Computed values

DFT (r2SCAN) gives oxygen in an interstitial position in PbZr2 (#194) (remark: in a cell of 18 atoms) an O–host binding energy for a single guest atom of 4.51 eV and a volume occupied by a single inserted O atom of 22.4 Å3.